Calculated properties

Q: What does HSE06 hybrid DFT give for a Ti(i) center in wurtzite GaN (charge +2, spin 1, about C3v symmetry, nucleus: N with 4 Ga at 1.91 to 1.95 Å, 4.14 Å from the atom with the most spin, mean of 3 alike)?
A: The isotropic ¹⁴N hfcc is 1.45 MHz, the ¹⁴N anisotropic hyperfine constant b (A∥ = a + 2b) is 0.14 MHz, the C_Q(¹⁴N) is 0.30 MHz, the nuclear quadrupole coupling asymmetry η is 0.11, the ∫(ρ↑ − ρ↓) dV over the atom's Voronoi cell is 0.004 electrons and the net s-electron spin within the atom's projector augmented-wave sphere is 0.001 electrons.

Task: estimate the DD-PBE0 on HSE06 geometries result for a Zn(Si) center in beta-Si3N4 (charge 0, spin 1, about Cs symmetry, nucleus: N with 3 Si at 1.73 to 1.76 Å, 2.84 Å from the atom with the most spin, mean of 2 alike).
Answer: isotropic ¹⁴N hfcc 2.55 MHz, ¹⁴N anisotropic hyperfine constant b (A∥ = a + 2b) 2.15 MHz, C_Q(¹⁴N) -1.62 MHz and ∫(ρ↑ − ρ↓) dV over the atom's Voronoi cell 0.073 electrons